ordered Ga₀.₂₅Al₀.₇₅P (space group No. 156), temperature: 300, grain: 20
functional: HSE
largest principal value of the lattice thermal conductivity tensor at 300 K (HSE06, phonon BTE): 64.78 W/m·K
isotopically pure mean κL at 300 K (HSE06, BTE): 56.83 W/m·K
four-phonon scattering rate normalized to the total rate for heat-carrying phonons at 300 K (BTE at the HSE06 level): 7.1 %
phonon mean free path at 50% cumulative lattice thermal conductivity at 300 K (BTE, HSE06): 300.0 nm
lattice thermal conductivity κa at 300 K (Boltzmann transport, HSE06 hybrid functional): 64.78 W/m·K
κ_lat along the b axis at 300 K from the phonon Boltzmann equation in HSE06: 64.78 W/m·K

ordered Hg₀.₅Zn₀.₅Te (space group No. 122)
functional: r²SCAN
ρ: 6.82 g/cc
signed distance to the hull of all other phases (positive above): 5 meV/atom
cohesive energy: 1.99 eV/atom